Computed values

m-HfO$_2$, $\mathrm{O_{i}}$-$\mathrm{S_{O}}$ complex by HSE06 (remark: S_O–O_i(+6) has rearranged away from the named sites; S_O–O_i(+6) may not be converged) => metastable (6+/5+) defect level above the top of the valence band 1.70 eV, metastable (6+/5+) defect level below the bottom of the conduction band 3.99 eV
monoclinic ZrO$_2$ [P2$_1$/c], $\mathrm{F_{O}}$-$\mathrm{C_{O}}$ complex by HSE06 => metastable (0/-) defect level above the top of the valence band 2.38 eV, metastable (0/-) defect level below the bottom of the conduction band 2.83 eV
HfZrO$_4$ [Pc], $\mathrm{O_{i}}$ defect, modeled as an ordered alloy by HSE06 (remark: the host may rearrange around O_i(+2)) => metastable (2+/+) defect level above the top of the valence band 1.08 eV, metastable (2+/+) defect level below the bottom of the conduction band 4.50 eV